| formula | space group | system | theory | result |
|---|---|---|---|---|
| Co2AsTe2 | - | ultrathin sheet | r2SCAN+SOC | average DOS within approximately ±0.4 eV of the Fermi level 0.466 states/eV per atom |
| SrRh2Sn2 | Cmme | Bi on the Sn site (Bi_Sn) (5-fold site), on 1 of 12 sublattice sites | r2SCAN meta-GGA | a-axis lattice constant 6.414 Å; lattice constant b 6.422 Å; c 10.83 Å; average distance from the impurity site to the 5 nearest atoms 2.695 Å; ΔV_atom/V_atom 0.601 % |
| Ti5Mo5Ge3Si3 | Cm | neutral Ti-on-Mo antisite defect (Ti_Mo) (4-fold site), pure-element reservoirs, 32-atom supercell | GGA-PBEsol | ΔEf -0.91 eV |
| CaYAgAl | F-43m | neutral Ag monovacancy (V_Ag), pure-element reservoirs, 32-atom supercell | GGA-PBEsol | ΔEf 1.31 eV |
| GdPtSi(110) surface | I41md | slab thickness = 5.8 Å | GGA-PBEsol | average DOS within approximately ±0.2 eV of the Fermi level 0.788 states/eV per atom; spin polarization near the Fermi level -12.40 %; largest single-site spin moment (m_max) 6.963 μ_B |
| Cd5HgS4Se2 | P3m1 | neutral Se self-interstitial (Se_i), pure-element reservoirs, 36-atom supercell | r2SCAN meta-GGA | ΔEf 1.40 eV |
| FeRh5Ga4 | P4/mmm | - | HSE06 hybrid DFT | magnetic moment per atom 0.46 μB/atom |
| BeAg2SnS4(100) surface | I-4 | slab thickness = 8.4 Å | HSE06 hybrid DFT | surface energy σ 0.74 J/m2 |